{"formula": "Li2NiW2O8", "sg": "P-1", "case": "-0.5% biaxial strain in the (010) plane", "xc": "GGA-PBE", "magnetic moment [μ_B/atom]": 0.15}
{"formula": "B2 CuZr", "case": "+3% equibiaxial strain in (111)", "xc": "GGA-PBE", "remark": "doubtful", "magnetic moment [μ_B/atom]": 0.23}
{"formula": "LaCoZn intermetallic", "sg": "Pnma, no. 62", "xc": "GGA-PBE", "magnetic moment [μ_B/atom]": 0.00}
{"formula": "LaFeO3", "sg": "Pm-3m", "measured": "LaFeO3 (orthorhombic perovskite, Pnma): saturation moment per atom = 0.0088 μB (single crystal, in a saturating field, weak ferromagnetic moment of canted antiferromagnet)", "xc": "RPBE", "magnetic moment [μ_B/atom]": 0.54}